Computed values

When Ge substituting for S in zinc-blende CdS (F-43m) (1 in 16) is calculated with DFT-r2SCAN, the lattice constant a is 5.911 Å, the mean distance from the doped site to its 4 nearest neighbours is 2.643 Å and the change in volume per atom is 1.195 %.
We ran DFT-HSE06 on the IrIn<sub>2</sub>O<sub>6</sub>(0 0 1) surface (P4<sub>2</sub>/mnm) (14.7 Å thin film) (remark: doubtful: it includes the strain energy of another functional's geometry) and found that its surface energy is 1.52 J/m2.
When the GaAs(1 0 0) surface (P4<sub>2</sub>/mnm) (13.8 Å thin film) is calculated with HSEsol, the calculated smallest direct gap is 1.593 eV. As measured, bulk GaAs (F-43m) has a band gap of 1.35 eV (direct).
When a neutral Bi vacancy (V<sub>Bi</sub>) in Ca<sub>4</sub>Bi<sub>2</sub>Sb (I-42d) (vs. pure elements, 28 atoms/cell) is calculated with DFT-HSE06 (remark: doubtful: it includes the strain energy of another functional's geometry), the formation energy is 0.17 eV.
We ran DFT-r2SCAN on SrLa2P (R3m) and found that its volume is 40.3 Å³/atom.
When B replacing Si (B<sub>Si</sub>) in BeSiSb<sub>2</sub> (I-42d) (substituted fraction x = 1/8) is calculated with DFT-r2SCAN, the substitution energy is 1.12 eV.
We ran DFT-r2SCAN on Pb replacing Ag (Pb<sub>Ag</sub>) in Ca<sub>2</sub>IrAgC (P4/mmm) (substituted fraction x = 1/6) and found that its density of states within about 0.4 eV of the Fermi level is 0.342 states/eV per atom.
When Mg replacing Nb (Mg<sub>Nb</sub>) in Heusler NbRu<sub>2</sub>Al (substituted fraction x = 1/8) is calculated with DFT-r2SCAN, the density of states within about 0.4 eV of the Fermi level is 0.406 states/eV per atom.
When Ga7N3As4 (R3) is calculated with TASK, the calculated widest gap near the Fermi level is 1.336 eV and the calculated gap between filled and empty levels is 1.336 eV.
When TiSi<sub>3</sub>TaC<sub>5</sub> (P3m1) is calculated with DFT-r2SCAN, the lattice constant a is 3.186 Å and the lattice constant c is 13.27 Å.
When a neutral Ru vacancy (V<sub>Ru</sub>) (14-fold site) in NbRu<sub>3</sub>Si<sub>2</sub> (P4/mmm) (24 atoms per supercell) is calculated with DFT-r2SCAN, the density of states within about 0.4 eV of the Fermi level is 0.485 states/eV per atom.
We ran DFT-HSE06 on neutral Mg on the Ba site (Mg<sub>Ba</sub>) in BaMgAu (P31m) (27 atoms per supercell) and found that its density of states within about 0.4 eV of the Fermi level is 0.548 states/eV per atom.
We ran SOGGA on Sc6GeAs2Te3 (P-1) and found that its density of states within about 0.4 eV of the Fermi level is 0.387 states/eV per atom.
We ran v2-sregTM on the (010) surface of NbPtGe (Pnma) (3.9 Å film) and found that its density of states within about 0.2 eV of the Fermi level is 0.602 states/eV per atom.
When Hf<sub>3</sub>Ir<sub>3</sub>Co<sub>3</sub>AlIn<sub>2</sub> (Imm2) is calculated with DFT-r2SCAN, the mean distance from In to its 8 nearest neighbours is 2.774 Å.
We ran DFT-HSE06 on Ga replacing Ni (Ga<sub>Ni</sub>) (site 2 of 2) in NiWO<sub>4</sub> (C2/m) (substituted fraction x = 1/4) and found that its calculated widest gap near the Fermi level is 3.718 eV, its calculated gap between filled and empty levels is 0.000 eV, its net spin moment of the cell is 5 μB and its largest spin moment on one atom is 1.733 μB. In experiments on undoped NiWO4 (wolframite, P2/c), the band gap is 2.97 eV.